Computed values

[HISS + one-dimensional multiphonon theory with HSE06 coupling] zincblende GaAs (space group F-43m, cubic), Ga–H complex (Ga_As–H_i), net spin 0 μB at charge +1 and 1 μB at charge 0 (remark: the spin is unsure; near or past the s-wave limit, so it only shows fast capture; such values missed their lab check badly, and real capture can be far faster): direct multiphonon capture cross-section at 300 K (hole capture at charge 0) = 2e-13 cm²
[HISS + one-dimensional multiphonon theory with HSE06 coupling] diamond-cubic Ge (space group Fd-3m, cubic), Bi–S complex (Bi_Ge–S_Ge), net spin 0 μB at charge +1 and 1 μB at charge 0 (remark: it has rearranged away from the named sites; one charge is never the lowest (negative U); from an extrapolated curve; such values missed their lab check badly, and real capture can be far faster): direct multiphonon capture cross-section at 300 K (hole capture at charge 0) = 1.9e-16 cm²
[HSE06 + one-dimensional multiphonon theory] tetragonal SrTiO3 (space group I4/mcm), vacancy of Sr, net spin 1 μB at charge -1 and 0 μB at charge -2 (remark: one charge is never the lowest (negative U); depends on the cell's size; may include a distortion of the host itself; such values missed their lab check badly, and real capture can be far faster): direct multiphonon capture cross-section at 300 K (electron capture at charge -1) = 1.3e-22 cm², direct multiphonon capture cross-section at 150 K (electron capture at charge -1) = 8.2e-24 cm², direct multiphonon capture cross-section at 450 K (electron capture at charge -1) = 1.3e-21 cm², direct multiphonon capture coefficient at 300 K (electron capture at charge -1) = 1.5e-15 cm³/s, activation energy of the capture cross-section near 300 K (electron capture at charge -1) = 0.13 eV
[HSE06 + one-dimensional multiphonon theory] rutile TiO2 (space group P42/mnm), vacancy of Ti, net spin 1 μB at charge -1 and 0 μB at charge -2, in a metastable form at charge -2 (remark: one charge is never the lowest (negative U); depends on the cell's size; other routes probably dominate; such values missed their lab check badly, and real capture can be far faster): direct multiphonon capture cross-section at 300 K (electron capture at charge -1) = 1.1e-16 cm², direct multiphonon capture cross-section at 150 K (electron capture at charge -1) = 1.6e-16 cm², direct multiphonon capture cross-section at 450 K (electron capture at charge -1) = 8.9e-17 cm², direct multiphonon capture coefficient at 300 K (electron capture at charge -1) = 1.4e-09 cm³/s, activation energy of the capture cross-section near 300 K (electron capture at charge -1) = -0.01 eV
[HSE06 + one-dimensional multiphonon theory] α-quartz GeO2, H interstitial (H_i), net spin 0 μB at charge +1 and 1 μB at charge 0 (remark: one charge is never the lowest (negative U); the carrier changes its orbital on the way; from an extrapolated curve; other routes probably dominate; such values missed their lab check badly, and real capture can be far faster): direct multiphonon capture cross-section at 300 K (electron capture at charge +1) = 2.1e-18 cm², direct multiphonon capture cross-section at 150 K (electron capture at charge +1) = 4.2e-23 cm², direct multiphonon capture cross-section at 450 K (electron capture at charge +1) = 1.2e-16 cm², direct multiphonon capture coefficient at 300 K (electron capture at charge +1) = 3.8e-11 cm³/s, activation energy of the capture cross-section near 300 K (electron capture at charge +1) = 0.31 eV
[DD-r2SCAN + one-dimensional multiphonon theory with HSE06 coupling] 4H-SiC (space group P6_3mc, hexagonal), Ru interstitial (Ru_i), net spin 0 μB at charge 0 and 1 μB at charge -1 (remark: one charge is never the lowest (negative U); such values missed their lab check badly, and real capture can be far faster): direct multiphonon capture cross-section at 300 K (electron capture at charge 0) = 2e-16 cm²
[r2SCAN + one-dimensional multiphonon theory with HSE06 coupling] zincblende ZnS (space group F-43m, cubic), vacancy on the S sublattice (V_S), net spin 0 μB at charge +2 and 1 μB at charge +1 (remark: one charge is never the lowest (negative U); from an extrapolated curve; near or past the s-wave limit, so it only shows fast capture; such values missed their lab check badly, and real capture can be far faster): direct multiphonon capture cross-section at 300 K (electron capture at charge +2) = 1.8e-12 cm²
[HSE06 + one-dimensional multiphonon theory] rocksalt MgO, Au-for-Mg substitution (Au_Mg), net spin 2 μB at charge +1 and 1 μB at charge 0 (remark: the spin is unsure; the carrier changes its orbital on the way; other routes probably dominate; such values missed their lab check badly, and real capture can be far faster): direct multiphonon capture cross-section at 300 K (hole capture at charge 0) = 6e-23 cm², direct multiphonon capture cross-section at 150 K (hole capture at charge 0) = 4.7e-23 cm², direct multiphonon capture cross-section at 450 K (hole capture at charge 0) = 1.1e-22 cm², direct multiphonon capture coefficient at 300 K (hole capture at charge 0) = 4.7e-16 cm³/s, activation energy of the capture cross-section near 300 K (hole capture at charge 0) = 0.03 eV